* Y2Rh3Ge5 (Ibam), (010) surface, ending in Ge over Rh: DFT-r2SCAN specific surface energy 1.22 J/m2